Simulation summary

the reaction Ni(EtCp)2* → Ni(EtCp)* + (EtCp)* on Al/Ni-terminated NiAl(110)
functional: rev-vdW-DF2
remark: the saddle is mainly another motion than the bond's breaking
transition-state Ni–C bond length for the bond being broken: 2.02 Å
absolute value of the transition-state imaginary frequency, frozen slab: 32 cm-1
Bader charge on the adsorbate in the transition state (net): -0.55 e
ZPVE correction to the forward barrier height: -0.13 eV